Relaxed structures from a DFT study of a free-standing (0001) film of 4 cation layers cut from hexagonal (P-3m1) La2O3; indexed on a 3.9 × 3.9 × 6.1 Å cell, 2×2 cell, with 3 HF taken up on each face per 53 Å² cell

They can include metastable forms, forms that only their symmetry keeps from distorting, and reference structures, such as a clean host or a free molecule. Many lattices were held, and may come from another functional. Learned potentials proposed many of the starting structures, and made any amorphous part.

A film (6 F, 6 H, 16 La and 24 O atoms), relaxed in r2SCAN+rVV10:
52
Lattice="7.8549 0 0 3.9274 6.8025 0 0 0 28.1" pbc="T T F"
H 6.569 3.687 7.048
H 7.928 6.199 6.994
O 6.219 3.546 7.933
O 7.892 6.518 7.902
F 9.571 3.538 8.079
O 0.046 0.033 8.306
La 3.972 2.318 8.734
La 7.896 2.084 9.325
La 5.782 5.723 9.267
La 9.985 5.775 9.276
O 5.694 1.29 9.802
O 3.955 4.318 9.813
O 2.3 1.212 9.88
H 3.736 0.259 10.556
F 6.458 3.699 10.898
O 7.953 6.212 10.934
F 9.362 3.646 11.02
O 7.838 0.018 11.207
La 1.842 1.09 12.41
La 5.952 1.062 12.373
La 3.898 4.6 12.359
La 7.848 4.547 12.735
O 3.913 2.247 12.874
O 7.827 2.261 13.166
O 5.841 5.654 13.162
O 9.843 5.658 13.19
O 1.914 1.119 14.93
O 5.915 1.117 14.906
O 3.899 4.514 14.925
O 7.84 4.528 15.22
La 3.92 2.229 15.357
La 7.827 2.174 15.734
La 5.77 5.683 15.683
La 9.881 5.711 15.721
O 3.911 6.756 16.887
F 5.43 3.136 17.073
O 4.021 0.576 17.171
F 2.519 3.088 17.182
H 7.66 6.525 17.54
O 6.228 5.567 18.213
O 7.878 2.458 18.28
O 9.619 5.492 18.292
La 6.053 1.004 18.821
La 1.852 1.056 18.826
La 3.967 4.696 18.767
La 7.897 4.461 19.359
O 3.972 6.745 19.788
F 5.64 3.242 20.015
O 3.961 0.257 20.197
O 2.291 3.232 20.156
H 2.645 3.09 21.04
H 3.995 0.57 21.106

A film (6 F, 6 H, 16 La and 24 O atoms), relaxed in r2SCAN+rVV10:
52
Lattice="7.8549 0 0 3.9274 6.8025 0 0 0 28.1" pbc="T T F"
H 6.448 3.672 6.987
H 7.967 6.104 7.063
O 6.163 3.544 7.897
O 7.908 6.481 7.947
F 9.593 3.59 8.093
O 3.936 6.778 8.31
La 3.921 2.24 8.748
La 7.857 2.106 9.27
La 5.804 5.77 9.271
La 10.014 5.765 9.341
O 2.166 1.261 9.82
O 5.671 1.261 9.81
O 4.062 4.236 9.892
H 5.607 3.48 10.564
O 6.5 3.633 10.923
F 7.87 6.217 10.922
F 9.431 3.761 11.041
O 7.831 0.029 11.215
La 1.912 1.124 12.362
La 6.013 1.176 12.389
La 3.881 4.682 12.419
La 7.856 4.571 12.746
O 3.943 2.306 12.881
O 7.929 2.291 13.19
O 5.867 5.709 13.16
O 9.806 5.77 13.196
O 1.977 1.143 14.92
O 5.964 1.222 14.938
O 3.893 4.591 14.927
O 7.859 4.581 15.229
La 3.942 2.293 15.365
La 7.917 2.228 15.742
La 5.794 5.739 15.685
La 9.887 5.798 15.735
O 0.028 0.013 16.896
F 2.427 3.144 17.094
O 4.028 0.641 17.174
F 5.342 3.217 17.172
H 7.661 6.595 17.55
O 6.246 5.632 18.218
O 7.855 2.526 18.293
O 9.633 5.571 18.306
La 1.846 1.119 18.837
La 6.046 1.087 18.834
La 3.971 4.773 18.773
La 7.895 4.531 19.366
O 0.065 0.018 19.8
F 2.286 3.293 20.039
O 3.949 0.332 20.205
O 5.636 3.319 20.152
H 5.284 3.195 21.039
H 3.919 0.65 21.113

A film (6 F, 6 H, 16 La and 24 O atoms), relaxed in r2SCAN+rVV10:
52
Lattice="7.8549 0 0 3.9274 6.8025 0 0 0 28" pbc="T T F"
H 7.81 5.983 6.999
O 7.826 6.406 7.864
F 6.163 3.54 8.012
F 9.542 3.478 7.984
O 3.955 6.757 8.259
La 3.968 2.239 8.569
La 7.867 2.04 9.233
La 9.913 5.729 9.214
La 5.715 5.678 9.257
O 5.673 1.25 9.679
O 2.317 1.194 9.769
O 3.834 4.193 9.766
H 3.668 0.247 10.493
H 2.263 3.335 10.494
O 9.276 3.54 10.933
F 6.311 3.685 10.946
O 7.92 6.218 10.89
O 7.849 0.001 11.132
La 5.911 1.045 12.318
La 1.806 1.128 12.377
La 3.935 4.607 12.356
La 7.84 4.529 12.674
O 3.9 2.249 12.841
O 9.845 5.636 13.137
O 5.859 5.695 13.139
O 7.746 2.242 13.15
O 5.866 1.057 14.862
O 1.872 1.17 14.861
O 3.927 4.529 14.873
O 7.829 4.525 15.164
La 3.913 2.236 15.333
La 9.888 5.667 15.65
La 5.797 5.75 15.633
La 7.769 2.176 15.685
O 3.918 6.773 16.874
O 3.776 0.502 17.077
O 5.431 3.017 17.099
F 2.427 3.128 17.079
H 5.975 3.714 17.515
H 7.945 6.469 17.511
O 6.115 5.352 18.235
O 9.473 5.538 18.244
O 7.843 2.478 18.329
La 1.771 0.975 18.769
La 5.989 1.043 18.792
La 3.842 4.655 18.753
La 7.847 4.448 19.44
O 3.897 6.719 19.748
F 3.851 0.24 20.022
F 2.213 3.199 20
O 5.526 3.187 20.138
H 5.148 2.986 21.001

A film (6 F, 6 H, 16 La and 24 O atoms), relaxed in r2SCAN+rVV10:
52
Lattice="7.8549 0 0 3.9274 6.8025 0 0 0 28.1" pbc="T T F"
H 9.235 3.834 7.011
H 6.552 3.934 7.186
O 9.504 3.61 7.906
O 6.174 3.671 8.031
F 7.797 0.029 8.226
F 7.803 6.454 8.177
La 3.843 2.279 8.75
La 7.876 2.324 9.454
La 9.816 5.68 9.494
La 5.707 5.756 9.457
O 2.092 1.275 9.782
O 3.862 4.312 9.755
O 5.623 1.404 9.912
H 5.646 3.061 10.634
O 9.03 3.906 10.762
O 6.143 3.761 11.103
F 7.71 6.408 11.129
O 11.758 6.765 11.176
La 1.868 1.109 12.431
La 3.917 4.618 12.444
La 5.932 1.078 12.457
La 7.825 4.52 12.731
O 3.894 2.269 12.94
O 7.817 2.235 13.198
O 5.836 5.728 13.236
O 9.808 5.675 13.212
O 1.9 1.179 14.947
O 5.896 1.103 14.955
O 3.904 4.551 14.953
O 7.832 4.53 15.264
La 3.919 2.261 15.43
La 9.878 5.697 15.735
La 5.797 5.762 15.712
La 7.81 2.195 15.778
O 3.93 6.788 16.957
O 3.81 0.514 17.159
F 2.426 3.13 17.17
O 5.426 3.056 17.195
H 5.99 3.742 17.604
H 7.945 6.477 17.601
O 6.134 5.382 18.328
O 9.492 5.549 18.331
O 7.852 2.494 18.408
La 3.856 4.673 18.839
La 1.785 0.989 18.859
La 6 1.061 18.875
La 7.863 4.462 19.527
O 3.911 6.74 19.831
F 3.869 0.256 20.111
F 2.225 3.215 20.089
O 5.544 3.205 20.225
H 5.168 3.004 21.089

A film (6 F, 6 H, 16 La and 24 O atoms), relaxed in r2SCAN+rVV10:
52
Lattice="7.8549 0 0 3.9274 6.8025 0 0 0 28.1" pbc="T T F"
H 6.349 3.723 7
H 8.98 3.959 7.282
O 6.094 3.538 7.909
O 9.415 3.647 8.082
F 7.85 6.372 8.139
F 11.678 6.799 8.22
La 3.827 2.34 8.749
La 7.732 2.233 9.48
La 5.855 5.638 9.47
La 9.905 5.725 9.475
O 2.118 1.271 9.821
O 5.545 1.256 9.831
O 3.904 4.327 9.802
H 4.159 0.409 10.629
O 6.66 3.845 10.757
F 9.501 3.714 11.137
O 7.878 6.403 11.131
O 11.695 6.799 11.177
La 1.887 1.106 12.412
La 3.895 4.602 12.44
La 5.963 1.071 12.493
La 7.81 4.545 12.734
O 3.93 2.27 12.944
O 7.849 2.254 13.204
O 5.817 5.7 13.206
O 9.838 5.656 13.254
O 1.92 1.156 14.938
O 5.922 1.101 14.962
O 3.912 4.535 14.969
O 7.822 4.534 15.269
La 3.932 2.247 15.433
La 5.791 5.748 15.71
La 7.839 2.193 15.778
La 9.884 5.687 15.752
O 3.941 6.784 16.963
F 2.41 3.116 17.146
O 3.846 0.513 17.17
O 5.419 3.045 17.216
H 6.007 3.719 17.607
H 7.866 6.454 17.605
O 6.166 5.382 18.318
O 7.859 2.486 18.411
O 9.526 5.523 18.356
La 3.878 4.661 18.847
La 1.794 0.985 18.864
La 6.008 1.042 18.873
La 7.881 4.45 19.535
O 3.935 6.728 19.837
F 3.884 0.246 20.114
F 2.244 3.194 20.09
O 5.563 3.197 20.232
H 5.195 2.999 21.1
